compound; symmetry; theory; remark; result
fluorite-type CoSi2; Fm-3m; PET-MAD-S 1.6 (machine-learned potential); without LO-TO splitting; highest zone-center phonon 305 cm⁻¹
rhombohedral lithium molybdenum oxide (Li6MoO6); R-3; r2SCAN; doubtful; hole mass (harmonic mean over directions) 1.126 m_e